Computed values

Calculations on LaPd3(110) [Pm-3m] grown on TiSi(110) [Pnma] with r2SCAN+rVV10 yield a work of separation per unit area of 3.51 J m⁻², a closest atomic contact across the interface of 2.27 Å and a Φ(LaPd3) − Φ(TiSi) of -0.169 eV. With r2SCAN+rVV10, we obtain for SrCO3(001) [Pnma] grown on Ba2Bi2O5(100) [P2_1/c] a work of separation per unit area of 0.446 J m⁻², a closest atomic contact across the interface of 2.40 Å and an interface dipole potential step ΔV of -0.368 eV. With r2SCAN+rVV10, we obtain for TaB2(10-11) [P6/mmm] grown on NbFeSb(110) [F-43m] (remark: this method failed a lab check: work of separation) a work of separation per unit area of 2.91 J m⁻². With r2SCAN+rVV10, we obtain for Pnma SrHfO3(001) on P-4m2 AlInP2(100) [zincblende (110)] a work of separation per unit area of 1.90 J m⁻², a closest atomic contact across the interface of 1.78 Å and an interface dipole potential step ΔV of -1.78 eV.